First-principles data

r2SCAN gives Cu3Pt3Pd2 (space group No. 12) an electric field gradient Vzz at Pd of 1.37 ×10²¹ V/m², a η of the EFG at Pd of 0.81, an absolute value of eQV_zz/h at the palladium nucleus of 21.8 MHz and a max. NQR freq. (Pd) of 5.95 MHz.